Calculated properties

Q: What does GGA-PBEsol give for Al4P3Sb (space group No. 8) (+1.2% shear strain between [010] and [001]) (remark: doubtful)?
A: The average electron effective mass is 0.32 m_0.

Q: What does GGA-PBEsol give for AlIn2N3 (space group No. 164) (+1.2% uniaxial strain along [11-20])?
A: The average electron effective mass is 0.13 m_0.

Task: estimate the GGA-PBEsol result for Ba2O6TiZr (space group No. 38) (+3% biaxial strain in the (001) plane, other dimensions held).
Answer: average electron effective mass 1.05 m_0

Task: estimate the PBE+D3(BJ) result for Mo4SSe5Te2 (space group P3m1) (+1.6% biaxial strain in the (0001) plane) (remark: doubtful: the gap is so narrow that the bands may be inverted).
Answer: average electron effective mass 0.76 m_0

Task: estimate the GGA-PBE result for SSe3Zr2 (space group No. 5).
Answer: average electron effective mass 0.98 m_0

Task: estimate the rev-vdW-DF2 result for Ga2AlB3N6 (space group R3) (at 6 GPa).
Answer: average electron effective mass 0.34 m_0

Q: What does DFT-LDA give for SiPN3 (space group Amm2)?
A: The average electron effective mass is 0.50 m_0.

Task: estimate the vdW-DF result for Ba2HfZrO6 (space group P4/mmm) (at 3 GPa).
Answer: average electron effective mass 0.50 m_0